When the (112̄0) Co₂PtNiCu₄ surface [P3m1] (t_film = 3.8 Å) is calculated with r²SCAN, the net moment is 0.6 μB per atom.
When the (100) surface of CuNb2O6 [P-1] (14.6 Å film) is calculated with HSE06 (remark: not the ground state), the net moment is 0.1 μB per atom.
When the (010) Fe₂Pt₃Al surface [Cmmm] (t_film = 17.5 Å) is calculated with GGA-PBEsol, the net moment is 1.1 μB per atom.
We ran r²SCAN on the (100) U₂SbN₂ surface [I4/mmm] (t_film = 3.8 Å) and found that its net moment is 0.6 μB per atom.
When the (010) FeIr₅ surface [Cm] (t_film = 8.1 Å) is calculated with LDA, the net moment is 0.5 μB per atom.
We ran GGA-PBEsol on the (010) surface of VNb2TaO8 [Imm2] (10.2 Å film) (remark: not the ground state) and found that its net moment is 0.2 μB per atom.
We ran GGA-PBEsol on the (110) Hf₂Zr₂VN₅ surface [C2/m] (t_film = 11.9 Å) and found that its net moment is 0.1 μB per atom.
When ZrTi₂N₃ [P6̄2c] is calculated with r²SCAN, the net moment is 0.3 μB per atom.
When the (110) FePd₂Zn surface [P4/mmm] (t_film = 5.9 Å) is calculated with GGA-PBEsol, the net moment is 0.9 μB per atom.
We ran TM on the (101) surface of Mn2Pd3 [I4/mmm] (9.0 Å film) (remark: not the ground state) and found that its net moment is 1.9 μB per atom.
When the (11-20) surface of BaOsF6 [R-3m] (3.8 Å film) is calculated with r2SCAN+rVV10, the net moment is 0.2 μB per atom.
We ran HSE06 on the (100) Co₃Si surface [Pmmn] (t_film = 5.9 Å) and found that its net moment is 1.3 μB per atom.